{"formula": "Ga4N3", "sg": "C2/m", "case": "carriers: holes, per-atom: 0.05", "xc": "r²SCAN", "r2SCAN superconducting transition temperature at a doping of 0.05 holes per atom [K]": 4.8, "r2SCAN superconducting transition temperature from anisotropic theory with 0.05 holes per atom [K]": 4.5, "electron-phonon coupling strength calculated with r2SCAN at a hole concentration of 0.05 per atom": 0.60, "logarithmic average frequency of the Eliashberg function α²F(ω) from r2SCAN with 0.05 doped holes per atom [meV]": 20.3}